interstitial H in amorphous InGaZnO4 of low density (5.53 g/cm³), 168-atom sample no. 6 by HISS + transition-state theory with r²SCAN prefactors (remark: a learned potential made the glass; the activation energy is too high, to judge by measurements) → activation energy of the defect's diffusivity (charge +1, 100 to 400 °C) 1.32 eV, log10 of the diffusivity's Arrhenius prefactor in cm²/s (charge +1, 100 to 400 °C) -2.8
methylated amorphous SiO2 as a model for SiOCH, with 2.8 Si–CH3 nm⁻² and 1.4 OH nm⁻², TaCl5 adsorbed, 1.45 nm² cell, gas at 10 Pa by transition-state theory on r²SCAN+rVV10 (remark: not checked against measurements; one patch of a glass that a learned potential made; the slab may have a lower form) → log10 of the equilibrium fractional coverage by the intact molecule, ignoring reactions (250 °C) -5.1